| Formula | System | Functional | Remark | Result |
|---|---|---|---|---|
| a-GaZnO (Ga:Zn = 1:1) | Zn atom (bonded to 4 O; 3.24 Å from the defect) at an O vacancy holding one H (charge +1; as H on metal; the missing O was bonded to 3 Ga; nearest metals Ga at 1.9 Å, Ga at 2.4 Å, Ga at 2.8 Å, Zn at 2.9 Å and Zn at 3.4 Å) | HSE06 on r2SCAN geometries | such values missed their lab check; a learned potential made the glass | ⁶⁷Zn NQCC (C_Q) 29.4 MHz |
| non-crystalline In–Ga–Zn oxide with [In]:[Ga]:[Zn] = 5:1:6 | Zn atom (bonded to 4 O; 2.38 Å from the defect) at interstitial H (charge -1; as a hydroxyl; nearest metals Zn at 2.4 Å, Zn at 2.4 Å, In at 2.6 Å, In at 2.7 Å and Ga at 3.1 Å) | HSE06 on r2SCAN geometries | such values missed their lab check; a learned potential made the glass; it may ionize in a larger cell; metals trap two of the electrons, and in HSE06 such forms are almost never as stable as charge +1 | ⁶⁷Zn NQCC (C_Q) 19.5 MHz |
| a-InZnO (In:Zn = 1:5) | Zn atom (bonded to 4 O; 3.71 Å from the defect) at an O vacancy (charge +2; the missing O was bonded to 1 In and 3 Zn; nearest metals Zn at 2.2 Å, In at 2.3 Å, Zn at 2.3 Å, Zn at 2.5 Å and Zn at 3.3 Å) | r2SCAN meta-GGA | such values missed their lab check; a learned potential made the glass | ⁶⁷Zn NQCC (C_Q) 10.9 MHz; quadrupole asymmetry parameter η 0.21 |
| a-InZnO (In:Zn = 1:2) | Zn atom (bonded to 5 O; 2.42 Å from the defect) at an O vacancy holding two H (charge +2; as one H on metal and a hydroxyl; the missing O was bonded to 2 In and 1 Zn; nearest metals Zn at 1.9 Å, In at 2.0 Å, In at 2.0 Å, In at 3.2 Å and Zn at 3.9 Å) | r2SCAN meta-GGA | such values missed their lab check; a learned potential made the glass | ⁶⁷Zn NQCC (C_Q) -14.9 MHz; quadrupole asymmetry parameter η 0.50 |
| a-InGaZnO₄ (cooling rate 3 K/ps) | Zn atom (bonded to 4 O; to 5 O without the defect; 2.31 Å from the defect) at an O vacancy holding one H (charge +1; as H on metal; the missing O was bonded to 2 In and 2 Zn; nearest metals Zn at 1.9 Å, In at 2.0 Å, Zn at 2.3 Å, In at 2.4 Å and Ga at 3.4 Å) | HSE06 on r2SCAN geometries | such values missed their lab check; a learned potential made the glass | ⁶⁷Zn NQCC (C_Q) 26.7 MHz |
| non-crystalline In–Ga–Zn oxide with [In]:[Ga]:[Zn] = 2:1:3 | Zn atom (bonded to 4 O at 1.97 to 2.00 Å), quenched structure 4, no defects | LAK on r2SCAN geometries | such values missed their lab check; a learned potential made the glass | ⁶⁷Zn NQCC (C_Q) -9.7 MHz |
| non-crystalline In–Ga–Zn oxide with [In]:[Ga]:[Zn] = 1:3:6 | Zn atom (bonded to 4 O; 3.82 Å from the defect) at an O vacancy with one H 4.2 Å away (charge -1; as H on metal; the missing O was bonded to 1 Ga and 3 Zn; the metals nearest to the vacant site are Zn at 1.4 Å, Zn at 1.4 Å, Zn at 1.6 Å, Zn at 3.4 Å and Zn at 3.4 Å) | HSE06 on r2SCAN geometries | such values missed their lab check; a learned potential made the glass; metals trap two of the electrons, and in HSE06 such forms are almost never as stable as charge +1 | ⁶⁷Zn NQCC (C_Q) -16.5 MHz |
| non-crystalline In–Ga–Zn oxide with [In]:[Ga]:[Zn] = 3:1:2 | Zn atom (bonded to 4 O and 1 H; to 4 O without the defect; 1.99 Å from the defect) at an O vacancy with one H 2.8 Å away (charge -1; as H on metal; the missing O was bonded to 1 In, 1 Ga and 2 Zn; the metals nearest to the vacant site are Ga at 1.5 Å, In at 1.8 Å, Zn at 2.7 Å, Zn at 2.9 Å and Zn at 3.0 Å) | HSE06 on r2SCAN geometries | such values missed their lab check; a learned potential made the glass; it may ionize in a larger cell; metals trap two of the electrons, and in HSE06 such forms are almost never as stable as charge +1; the sign means little, as η is near 1 | ⁶⁷Zn NQCC (C_Q) 10.2 MHz |
| a-InZnO (In:Zn = 1:1) | Zn atom (bonded to 4 O; 3.82 Å from the defect) at an O vacancy with one H 2.3 Å away (charge -1; as H on metal; the missing O was bonded to 1 In and 3 Zn; the metals nearest to the vacant site are In at 1.9 Å, Zn at 2.0 Å, Zn at 2.2 Å, Zn at 2.2 Å and In at 3.0 Å) | HSE06 on r2SCAN geometries | such values missed their lab check; a learned potential made the glass; it may ionize in a larger cell; metals trap two of the electrons, and in HSE06 such forms are almost never as stable as charge +1 | ⁶⁷Zn NQCC (C_Q) -32.3 MHz |
| amorphous In-Zn oxide (In:Zn = 1:3) | Zn atom (bonded to 4 O at 1.94 to 2.07 Å) (the higher in coupling of 2 such), defect-free, quenched sample 5 | r2SCAN with semicore states | such values missed their lab check; a learned potential made the glass | ⁶⁷Zn NQCC (C_Q) 29.4 MHz |
| amorphous Ga-Zn oxide (Ga:Zn = 1:2) | Zn atom (bonded to 4 O at 1.90 to 2.04 Å), defect-free, quenched sample 3 | r2SCAN with semicore states | such values missed their lab check; a learned potential made the glass | ⁶⁷Zn NQCC (C_Q) -16.0 MHz |
| a-GaZnO (Ga:Zn = 1:5) | Zn atom (neighbours O at 1.77 and 1.80 Å; nearest metal Zn at 2.86 Å; 2.45 Å from the defect) at an O vacancy (charge +2; the missing O was bonded to 1 Ga and 2 Zn; nearest metals Ga at 1.8 Å, Zn at 2.1 Å, Zn at 2.5 Å, Zn at 3.2 Å and Zn at 3.6 Å) | LAK on r2SCAN geometries | such values missed their lab check; a learned potential made the glass | ⁶⁷Zn NQCC (C_Q) -60.1 MHz; quadrupole asymmetry parameter η 0.18 |
| non-crystalline In–Ga–Zn oxide with [In]:[Ga]:[Zn] = 3:1:1 | Zn atom (bonded to 4 O; 3.47 Å from the defect) at interstitial H (charge +1; as a hydroxyl; nearest metals Ga at 2.4 Å, Zn at 2.4 Å, Zn at 2.7 Å, In at 3.0 Å and In at 3.2 Å) | LAK on r2SCAN geometries | such values missed their lab check; a learned potential made the glass | ⁶⁷Zn NQCC (C_Q) 14.4 MHz |
| amorphous In-Ga-Zn oxide (In:Ga:Zn = 2:1:2) | Zn atom (bonded to 4 O; 2.66 Å from the defect) at an O vacancy (charge +2; the missing O was bonded to 1 In, 1 Ga and 1 Zn; nearest metals Zn at 2.7 Å, Zn at 2.7 Å, Ga at 2.8 Å, In at 3.1 Å and Ga at 3.6 Å) | r2SCAN meta-GGA | such values missed their lab check; a learned potential made the glass; includes a lasting rearrangement of the glass | ⁶⁷Zn NQCC (C_Q) 46.9 MHz; quadrupole asymmetry parameter η 0.37 |
| non-crystalline In–Ga–Zn oxide with [In]:[Ga]:[Zn] = 3:2:1 | Zn atom (bonded to 4 O; to 5 O without the defect; 3.97 Å from the defect) at interstitial H (charge -1; as H on metal; nearest metals Zn at 1.7 Å, In at 1.8 Å, In at 2.6 Å, In at 3.3 Å and Ga at 3.7 Å) | r2SCAN meta-GGA | such values missed their lab check; a learned potential made the glass; usually not the lowest form at this charge | ⁶⁷Zn NQCC (C_Q) 47.0 MHz; quadrupole asymmetry parameter η 0.55 |
| a-GaZnO (Ga:Zn = 2:1) | Zn atom (with a share of the trapped electrons; neighbours O at 1.91 and 1.96 Å; nearest metal Ga at 2.32 Å; 1.83 Å from the defect) at an O vacancy holding one H (charge -1; as H on metal; the missing O was bonded to 2 Ga and 1 Zn; nearest metals Ga at 1.4 Å, Zn at 1.8 Å, Ga at 2.2 Å, Ga at 3.1 Å and Ga at 3.2 Å) | r2SCAN meta-GGA | such values missed their lab check; a learned potential made the glass; metals trap two of the electrons | ⁶⁷Zn NQCC (C_Q) 44.6 MHz; quadrupole asymmetry parameter η 0.52 |
| non-crystalline In–Ga–Zn oxide with [In]:[Ga]:[Zn] = 1:3:2 | Zn atom (neighbours O at 1.95, 2.01 and 2.08 Å; H at 1.63 Å; nearest metal Zn at 2.64 Å; 1.63 Å from the defect) at an O vacancy holding one H (charge +1; as H on metal; the missing O was bonded to 1 Ga and 3 Zn; nearest metals Zn at 1.9 Å, Zn at 1.9 Å, Ga at 2.4 Å, Zn at 3.0 Å and Ga at 3.4 Å) | LAK on r2SCAN geometries | such values missed their lab check; a learned potential made the glass | ⁶⁷Zn NQCC (C_Q) 22.4 MHz; quadrupole asymmetry parameter η 0.87 |
| non-crystalline In–Ga–Zn oxide with [In]:[Ga]:[Zn] = 2:3:1 | Zn atom (bonded to 4 O; 2.63 Å from the defect) at interstitial H (charge +1; as a hydroxyl; nearest metals Ga at 2.6 Å, Zn at 2.6 Å, In at 2.7 Å, In at 2.7 Å and In at 2.7 Å) | LAK on r2SCAN geometries | such values missed their lab check; a learned potential made the glass; the structure isn't a minimum in HSE06; includes a lasting rearrangement of the glass; the sign means little, as η is near 1 | ⁶⁷Zn NQCC (C_Q) -34.2 MHz |
| a-InZnO (In:Zn = 5:1) | Zn atom (bonded to 5 O at 2.03 to 2.20 Å), quenched structure 3, no defects | r2SCAN with semicore states | such values missed their lab check; a learned potential made the glass | ⁶⁷Zn NQCC (C_Q) 19.2 MHz |
| non-crystalline In–Ga–Zn oxide with [In]:[Ga]:[Zn] = 1:1:4 | Zn atom (bonded to 5 O; 2.65 Å from the defect) at interstitial H (charge +1; as a hydroxyl; nearest metals Zn at 2.4 Å, Zn at 2.4 Å, Zn at 2.5 Å, Zn at 2.7 Å and In at 2.7 Å) | LAK on r2SCAN geometries | such values missed their lab check; a learned potential made the glass; the sign means little, as η is near 1 | ⁶⁷Zn NQCC (C_Q) 9.1 MHz |
| a-GaZnO (Ga:Zn = 5:1) | Zn atom (bonded to 5 O; 3.56 Å from the defect) at an O vacancy holding one H (charge +1; as H on metal; the missing O was bonded to 3 Ga; nearest metals Ga at 1.9 Å, Ga at 2.0 Å, Ga at 2.3 Å, Ga at 3.4 Å and Ga at 3.4 Å) | r2SCAN meta-GGA | such values missed their lab check; a learned potential made the glass | ⁶⁷Zn NQCC (C_Q) -11.5 MHz; quadrupole asymmetry parameter η 0.24 |
| non-crystalline In–Ga–Zn oxide with [In]:[Ga]:[Zn] = 1:1:2 | Zn atom (bonded to 4 O; 2.60 Å from the defect) at an O vacancy (charge +2; the missing O was bonded to 4 Zn; nearest metals Zn at 2.2 Å, Zn at 2.5 Å, Zn at 2.6 Å, Ga at 3.3 Å and Ga at 3.6 Å) | HSE06 on r2SCAN geometries | such values missed their lab check; a learned potential made the glass | ⁶⁷Zn NQCC (C_Q) 28.3 MHz |
| a-InZnO (In:Zn = 2:1) | Zn atom (bonded to 4 O; 3.60 Å from the defect) at an O vacancy (charge 0; the missing O was bonded to 3 In; nearest metals In at 1.6 Å, In at 2.0 Å, In at 2.1 Å, Zn at 3.6 Å and Zn at 3.6 Å) | LAK on r2SCAN geometries | such values missed their lab check; a learned potential made the glass; the sign means little, as η is near 1 | ⁶⁷Zn NQCC (C_Q) -11.2 MHz |
| non-crystalline In–Ga–Zn oxide with [In]:[Ga]:[Zn] = 5:1:3 | Zn atom (bonded to 4 O at 1.89 to 2.15 Å), quenched structure 6, no defects | r2SCAN with semicore states | such values missed their lab check; a learned potential made the glass | ⁶⁷Zn NQCC (C_Q) -25.8 MHz |